According to rSCAN, Ta3WN4 (P2/m, no. 10) has a N(E) within ~0.2 eV of E_F of 0.342 states/eV per atom.

According to GGA-PBE, SiTeO4 (Cmmm, no. 65) has a lowest optical-branch frequency at the BZ center (negative for an imaginary mode) of 44.47 cm-1.

At the optB88-vdW level, Mo2VSc (P2/m, no. 10) (-1.5% (010) biaxial strain) shows a N(E) within ~0.2 eV of E_F of 1.055 states/eV per atom and a mean Fermi speed of 3.756 10⁵ m/s.

At the GGA-PBEsol level, Heusler InNi2Ti (-0.75% (001) biaxial strain) shows a volume per atom of 13.7 A^3/atom.